HfTiPd6Zn4 [I4/mmm] was studied in optB86b-vdW+SOC (remark: doubtful: it includes the strain energy of another functional's geometry), where its enthalpy of mixing ΔH_mix from the P4/mmm end members TiPd3Zn2 and HfPd3Zn2 equals 1.420 meV per atom.